Simulation summary

At the DFT (r2SCAN) level, an additional B atom in a-Al60Ti40 (in one cell, at the highest saddle of the easiest endless path, with nearby atoms Al 2.13, Al 2.18, Ti 2.23, Ti 2.46, Ti 2.55, Ti 2.58 Å away, without zero-point energy) (remark: not checked against measurements; a learned potential made the glass) shows a permeation activation energy per atom, referred to the α-rhombohedral B reference state of 1.12 eV.
At the PBEsol on rescaled r2SCAN geometries level, an extra O atom in amorphous Ru46W28N26 (in one cell, at the highest saddle of the easiest endless path, with nearby atoms W 1.95, Ru 1.98, Ru 2.00 Å away, without zero-point energy) (remark: not checked against measurements; for H in metallic glasses such barriers are mostly above the measured ones; a learned potential made the glass) shows an activation energy for permeation per atom relative to triplet O2 gas of -0.11 eV.
At the DFT (r2SCAN) level, an extra S atom in amorphous Ta4N5 (mean over cells, without zero-point energy) (remark: not checked against measurements; leaves out a cell with no converged saddle; for H in metallic glasses such barriers are mostly above the measured ones; a learned potential made the glass) shows an activation energy for permeation per atom relative to triplet S2 gas of 2.66 eV.
According to PBEsol on rescaled r2SCAN geometries, an additional S atom in a-Ti35Si22N43 (one supercell, saddle-point configuration of the least-barrier path connecting periodic images, distances to N 1.95 Å and to Ti 2.35, 2.46, 2.48, 2.50, 2.93 Å, classical (no ZPE)) (remark: not checked against measurements; the glass itself settled at a saddle, which makes this unsure; for H in metallic glasses such barriers are mostly above the measured ones; a learned potential made the glass) has an activation energy for permeation per atom relative to triplet S2 gas of 0.31 eV.
According to PBEsol on rescaled r2SCAN geometries, an additional H atom in a-W4N (avg. over cells, w/o ZPE) (remark: not checked against measurements; for H in metallic glasses such barriers are mostly above the measured ones; a learned potential made the glass) has an activation energy Qp for permeation from gaseous H2 on a per-atom basis of 0.56 eV and a diffusion activation energy ED of 0.94 eV.
According to RPBE on rescaled r2SCAN geometries, an additional Br atom in a-W2N (in one cell, at the highest saddle of the easiest endless path, with nearby atoms W 2.37, W 2.38, W 2.43, N 2.46, N 2.50, W 2.92, W 3.00 Å away, without zero-point energy) (remark: not checked against measurements; the glass itself settled at a saddle, which makes this unsure; an unconverged hop may be higher; for H in metallic glasses such barriers are mostly above the measured ones; a learned potential made the glass) has an activation energy Qp for permeation from gaseous Br2 on a per-atom basis of 5.64 eV.
According to PBEsol on rescaled r2SCAN geometries, an extra F atom in amorphous W64B20N16 (mean over cells, without zero-point energy) (remark: not checked against measurements; one hop may have a higher saddle; a cell of the glass isn't fully settled; the settled glass's own saddles weren't calculated, which makes the barrier unsure; an unconverged hop may be higher; leaves out a cell with no converged saddle; for H in metallic glasses such barriers are mostly above the measured ones; a learned potential made the glass) has an activation energy Qp for permeation from gaseous F2 on a per-atom basis of 0.76 eV.
At the DFT (r2SCAN) level, an additional Ar atom in a-Ta36Si14N50 (avg. over cells, w/o ZPE) (remark: not checked against measurements; one hop may have a higher saddle; the chain of hops may not join up in DFT; leaves out a cell with no converged saddle; for H in metallic glasses such barriers are mostly above the measured ones; a learned potential made the glass) shows an activation energy of permeation per atom, from Ar gas of 8.04 eV.
At the RPBE on rescaled r2SCAN geometries level, an extra He atom in amorphous Ta36Si14N50 (in one cell, at the highest saddle of the easiest endless path, with nearby atoms Ta 1.84, Si 2.06, N 2.17 Å away, without zero-point energy) (remark: not checked against measurements; for H in metallic glasses such barriers are mostly above the measured ones; a learned potential made the glass) shows an activation energy of permeation per atom, from He gas of 3.80 eV and a diffusion activation energy ED of 3.00 eV.
At the DFT (r2SCAN) level, an additional B atom in a-Ti37Al27C36 (avg. over cells, w/o ZPE) (remark: not checked against measurements; for H in metallic glasses such barriers are mostly above the measured ones; a learned potential made the glass) shows a permeation activation energy per atom, referred to the α-rhombohedral B reference state of 1.47 eV.